{"formula": "K2SnO3", "sg": "Pnma", "xc": "r2SCAN+rVV10", "total magnetic moment per atom [μ_B/atom]": 0.00}
{"formula": "3R-CaSi2", "sg": "R-3m", "xc": "r²SCAN", "total magnetic moment per atom [μ_B/atom]": 0.00}
{"formula": "Heusler Pd₂MnSb", "sg": "#225", "xc": "r²SCAN", "total magnetic moment per atom [μ_B/atom]": 1.11, "expt.": "saturation moment per atom = 1.1 μB (L2_1 Heusler)"}
{"formula": "grossular garnet Ca₃Al₂Si₃O₁₂", "xc": "r²SCAN", "total magnetic moment per atom [μ_B/atom]": 0.00}